Computed values

Hf$_2$ZnAl in Amm2 | PBEsol | lowest optical phonon at the zone centre (negative if imaginary): 103.9 cm⁻¹
Ta2Ag2C in R-3m | PBEsol | lowest optical phonon at the zone centre (negative if imaginary): 67.32 cm⁻¹
Sn2SeTe in P4/mmm, on the lattice of Ge2SeTe | r2SCAN | lowest optical phonon at the zone centre (negative if imaginary): 33.94 cm⁻¹
C$_5$FeO$_5$ in C2/c | PET-OMAD-S+D3(BJ) (machine-learned potential) | lowest optical phonon at the zone centre (negative if imaginary): 41.64 cm⁻¹
Cd$_3$Hg$_2$Se$_2$Te$_3$ in Cm | Stillinger-Weber (force field) | lowest optical phonon at the zone centre (negative if imaginary): 27.20 cm⁻¹
GaIn$_4$P$_2$As$_3$ in R3m | PET-OMat-S (machine-learned potential) | lowest optical phonon at the zone centre (negative if imaginary): 33.89 cm⁻¹
SrBiFeTiO$_6$ in R3 | PET-OMat-S (machine-learned potential) (remark: not the ground state) | lowest optical phonon at the zone centre (negative if imaginary): 94.32 cm⁻¹
V$_2$MoSi$_2$ in P4/mbm | HSE06 | lowest optical phonon at the zone centre (negative if imaginary): 133.5 cm⁻¹
C$_6$H$_{14}$O$_5$ in C2, under 4.5 GPa | HSE06+D3(BJ) | lowest optical phonon at the zone centre (negative if imaginary): 76.35 cm⁻¹
ZrSn$_4$S$_4$Se$_6$ in P3m1 | PET-OMat-S+D3(BJ) (machine-learned potential) | lowest optical phonon at the zone centre (negative if imaginary): 13.42 cm⁻¹
C$_{14}$H$_{22}$CuN$_4$ in P$\bar{1}$ | r2SCAN+D3(BJ) | lowest optical phonon at the zone centre (negative if imaginary): -39.47 cm⁻¹
UHg2 in P6/mmm | PET-OMat-S (machine-learned potential) | lowest optical phonon at the zone centre (negative if imaginary): 44.88 cm⁻¹
Mo3Rh2Cu3 in R32 | MACE-MPA-0 (machine-learned potential) | lowest optical phonon at the zone centre (negative if imaginary): 86.37 cm⁻¹
Ba$_2$YNbO$_6$ (BYNO) in Fm$\bar{3}$m, uniaxially strained by +0.5% along [111] | PBEsol | lowest optical phonon at the zone centre (negative if imaginary): -102.3 cm⁻¹ | mean electronic relative permittivity: 4.877 | long-wavelength refractive index (mean over directions): 2.208 | birefringence (extraordinary less ordinary index): 0.001
Mg$_2$GeO$_4$ (magnesium orthogermanate) in I$\bar{4}$2d | r2SCAN | lowest optical phonon at the zone centre (negative if imaginary): 113.8 cm⁻¹
PtCo3 in Pm-3m, on the lattice of PtCu3 | EAM (force field) | lowest optical phonon at the zone centre (negative if imaginary): 151.4 cm⁻¹